Calculated properties

compound & theory & remark & result \\
\hline
amorphous Zr89Ti11 oxide & r²SCAN+rVV10 & a learned potential made the glass & Born effective charge averaged over O atoms -2.60 e; Born effective charge averaged over Ti atoms 4.87 e; Born effective charge averaged over Zr atoms 5.24 e \\
Zn$_{0.57}$Mg$_{0.2}$Ga$_{0.14}$Al$_{0.09}$O$_{1.115}$ glass & r²SCAN+rVV10 & a learned potential made the glass & Born effective charge averaged over Al atoms 2.65 e; Born effective charge averaged over Ga atoms 2.76 e; Born effective charge averaged over Mg atoms 2.02 e; Born effective charge averaged over O atoms -1.96 e; Born effective charge averaged over Zn atoms 2.04 e \\
ZrHfBaO$_{x}$N$_{y}$ glass (Zr:Hf:Ba = 54:38:8, O:N = 50:50) & r²SCAN+rVV10 & a learned potential made the glass & Born effective charge averaged over Ba atoms 2.93 e; Born effective charge averaged over Hf atoms 4.76 e; Born effective charge averaged over N atoms -3.37 e; Born effective charge averaged over O atoms -2.76 e; Born effective charge averaged over Zr atoms 4.90 e \\
Zn$_{0.57}$In$_{0.29}$Ga$_{0.14}$O$_{1.21}$ glass & r²SCAN+rVV10 & a learned potential made the glass & Born effective charge averaged over Ga atoms 2.89 e; Born effective charge averaged over In atoms 3.20 e; Born effective charge averaged over O atoms -2.08 e; Born effective charge averaged over Zn atoms 2.10 e \\
Ti$_{0.53}$Ta$_{0.3}$Nb$_{0.11}$Si$_{0.06}$O$_{2.205}$ glass & r²SCAN+rVV10 & a learned potential made the glass & Born effective charge averaged over Nb atoms 6.58 e; Born effective charge averaged over O atoms -2.55 e; Born effective charge averaged over Si atoms 4.12 e; Born effective charge averaged over Ta atoms 6.29 e; Born effective charge averaged over Ti atoms 5.14 e \\
Hf$_{0.61}$Nb$_{0.34}$Si$_{0.05}$O$_{2.17}$ glass & r²SCAN+rVV10 & a learned potential made the glass & Born effective charge averaged over Hf atoms 5.12 e; Born effective charge averaged over Nb atoms 5.82 e; Born effective charge averaged over O atoms -2.44 e; Born effective charge averaged over Si atoms 3.66 e \\
Hf$_{0.53}$Ti$_{0.47}$O$_{2}$ glass & r²SCAN+rVV10 & a learned potential made the glass & Born effective charge averaged over Hf atoms 5.27 e; Born effective charge averaged over O atoms -2.55 e; Born effective charge averaged over Ti atoms 4.94 e \\
Hf$_{0.44}$Ba$_{0.27}$Si$_{0.2}$Al$_{0.09}$O$_{1.685}$ glass & r²SCAN+rVV10 & a learned potential made the glass & Born effective charge averaged over Al atoms 2.77 e; Born effective charge averaged over Ba atoms 2.76 e; Born effective charge averaged over Hf atoms 4.51 e; Born effective charge averaged over O atoms -2.15 e; Born effective charge averaged over Si atoms 3.22 e \\